| crystal | case | functional | remark | result |
|---|---|---|---|---|
| OH-terminated amorphous InGaZnO4 (6.9 OH nm⁻²) | Cl atom (in Cl2HOTi; bonded to Ti; one of 2 alike) of the adsorbed product of the step O-TiCl3* + H2O → O-TiCl2(OH)* + HCl (earlier: TiCl4 binds at O-H and loses Cl as HCl), coverage 0.86 per nm² | HSE06 ΔSCF on r²SCAN+rVV10 geometries | not checked against measurements; one small patch, and a learned potential made the glass; the surface is metastable, as it has a lower form; the product may have lower forms | core-level Cl 2p3/2 binding-energy shift (relative to Cl bonded to Ti in gaseous TiCl4) -2.52 eV |
| (2×2) phase of fcc-site O on Ir(111) at 1/4 ML coverage | Cl atom (bonded to Mo, and to Ir of the surface; Cl-Mo 2.64 Å, Cl-surface Ir 2.43 Å) of intact adsorbed MoOCl4, coverage 0.98 per nm² | PBEsol ΔSCF on r²SCAN+rVV10 geometries | not checked against measurements; at best metastable, as a reacted form is lower | core-level Cl 2p3/2 binding-energy shift (relative to Cl bonded to Mo in gaseous MoOCl4, after adding the adsorbate-free surface's work function) -2.11 eV |